First-principles data

Ca1 Ni1 (R-3m) by r2SCAN+rVV10 => Ni 3d electron count per atom (filled states) 9.0, normalized first moment of the occupied Ni 3d projected density of states about EF -1.90 eV
Al8 Co1 Fe2 (C2/m) by r2SCAN => Fe 3d electron count per atom (filled states) 7.1, normalized first moment of the occupied Fe 3d projected density of states about EF -1.77 eV, Co 3d electron count per atom (filled states) 8.2, normalized first moment of the occupied Co 3d projected density of states about EF -1.87 eV, Al 3p electron count per atom (filled states) 2.2, normalized first moment of the occupied Al 3p projected density of states about EF -4.03 eV
Ni1 Pd1 V1 (Pmmm) by r2SCAN => V 3d electron count per atom (filled states) 3.9, normalized first moment of the occupied V 3d projected density of states about EF -1.97 eV, Ni 3d electron count per atom (filled states) 8.8, normalized first moment of the occupied Ni 3d projected density of states about EF -1.90 eV, Pd 4d electron count per atom (filled states) 9.2, normalized first moment of the occupied Pd 4d projected density of states about EF -3.85 eV
Ge3 La2 Rh4 (Cmce) by r2SCAN => Ge 4s electron count per atom (filled states) 1.3, normalized first moment of the occupied Ge 4s projected density of states about EF -9.26 eV, Ge 4p electron count per atom (filled states) 2.7, normalized first moment of the occupied Ge 4p projected density of states about EF -3.61 eV
Ba2Au3Zn5 (Ibam) by r2SCAN => Ba 5p electron count per atom (filled states) 6.0, normalized first moment of the occupied Ba 5p projected density of states about EF -13.75 eV, Au 5d electron count per atom (filled states) 9.8, normalized first moment of the occupied Au 5d projected density of states about EF -4.77 eV, Zn 3d electron count per atom (filled states) 10, normalized first moment of the occupied Zn 3d projected density of states about EF -7.48 eV
Cs3 Ga1 Ge2 O7 (C2/c) by r2SCAN => Cs 5p electron count per atom (filled states) 5.9, band center ε_5p − E_VBM of occupied Cs states -6.58 eV, Ga 4s electron count per atom (filled states) 0.5, band center ε_4s − E_VBM of occupied Ga states -5.82 eV, Ga 4p electron count per atom (filled states) 0.8, band center ε_4p − E_VBM of occupied Ga states -3.64 eV
C13H9FN2O4 (P21) by r2SCAN+rVV10 => C 2p electron count per atom (filled states) 2.5, band center ε_2p − E_VBM of occupied C states -4.99 eV, H 1s electron count per atom (filled states) 0.7, band center ε_1s − E_VBM of occupied H states -5.27 eV, O 2p electron count per atom (filled states) 4.6, band center ε_2p − E_VBM of occupied O states -3.03 eV
Cs2 Pa1 Rb1 S4 (P2/m) by r2SCAN+rVV10 => Cs 5p electron count per atom (filled states) 6.0, band center ε_5p − E_VBM of occupied Cs states -8.27 eV, Rb 4p electron count per atom (filled states) 6.0, band center ε_4p − E_VBM of occupied Rb states -9.69 eV, Pa 6d electron count per atom (filled states) 2.7, Pa 5f electron count per atom (filled states) 1.7
Ge1 Rh1 Te1 (P21/c) by r2SCAN => Rh 4d electron count per atom (filled states) 8.3, band center ε_4d − E_VBM of occupied Rh states -2.80 eV, Ge 4s electron count per atom (filled states) 1.6, band center ε_4s − E_VBM of occupied Ge states -8.26 eV, Ge 4p electron count per atom (filled states) 2.5, band center ε_4p − E_VBM of occupied Ge states -3.15 eV
Mg2Pt4Al3 (Cmce) by r2SCAN => Pt 5d electron count per atom (filled states) 9.2, normalized first moment of the occupied Pt 5d projected density of states about EF -3.83 eV, Al 3p electron count per atom (filled states) 2.4, normalized first moment of the occupied Al 3p projected density of states about EF -4.17 eV
Ba1 Dy1 Fe2 O5 (Pmma) by r2SCAN+U => Ba 5p electron count per atom (filled states) 5.9, band center ε_5p − E_VBM of occupied Ba states -12.65 eV, Dy 5d electron count per atom (filled states) 1.2, band center ε_5d − E_VBM of occupied Dy states -4.36 eV, Fe 3d electron count per atom (filled states) 6.0, band center ε_3d − E_VBM of occupied Fe states -4.84 eV
C10H10CuN2O4 (P-1) by r2SCAN+rVV10 => C 2p electron count per atom (filled states) 2.4, band center ε_2p − E_VBM of occupied C states -5.60 eV, O 2p electron count per atom (filled states) 4.7, band center ε_2p − E_VBM of occupied O states -4.23 eV